First-principles data

1. SrMgOTe (#186): PBEsol (remark: without LO-TO splitting) highest optical phonon frequency at Γ 631 cm^-1
2. PdPbF6 (#166): MS0 volume 13.5 Å³ per atom
3. MoSi2-type Au2Al, +1.6% axial strain along [110] at fixed cross-section: HSE06 (remark: without LO-TO splitting) highest optical phonon frequency at Γ 195 cm^-1
4. Hg3GeO4 (#1): rVV10 (remark: doubtful) directional harmonic mean hole mass ⟨1/mh*⟩⁻¹ 1.110 mₑ
5. BaSrS2O8 (R-3): HSE06 calculated bandgap 7.79 eV
6. SnGeSi4 (#119), shear strain of +1.2% between the [110] and [001] directions: PBEsol min. optical phonon freq. at Γ (imag. as negative) 75.60 cm^-1
7. KNaMg2Sn4O10F2 (C2/m): r2SCAN (remark: without LO-TO splitting) highest optical phonon frequency at Γ 773 cm^-1
8. Pb3CdSTe3 (#160): HLE17 directional harmonic mean hole mass ⟨1/mh*⟩⁻¹ 0.431 mₑ
9. Mg2In2O5 (#160), +3% axial strain along [0001] at fixed cross-section: PET-MAD-S 1.6 (machine-learned potential) energy relative to the unstrained structure 7.425 meV/atom, applied uniaxial stress (σ > 0 for tension) 6.024 GPa
10. Mg2SnSiN4 (I-42m), at 10 GPa: PBEsol (remark: without LO-TO splitting) highest optical phonon frequency at Γ 837 cm^-1
11. Y2ZnSi2 (#71): HSE06 Debye temperature from elastic constants 429.5 K
12. Rh4Sn3Pb5 (#215): MACE-MPA-0 (machine-learned potential) bulk modulus B 65 GPa
13. Ta3ZrW2 (P4/mmm), +2% uniaxial strain along [001]: HSE06 volume 18.1 Å³ per atom
14. VZr2Se5S (#8): rVV10 mixing energy relative to VZr2S6 and VZr2Se6 in the P-31m structure 0.451 meV/atom, Voigt-Reuss-Hill Poisson ratio ν_VRH 0.264
15. MgZr3Pt2PdAl2 (Amm2): WC electronic density of states near the Fermi level (within about 0.2 eV) 0.525 states/eV per atom
16. Ti2WAu (#40): r2SCAN+SOC (remark: doubtful: the average over energy may be far from the value at the Fermi level itself, and can even change the other way) electronic density of states near the Fermi level (within about 0.2 eV) 0.666 states/eV per atom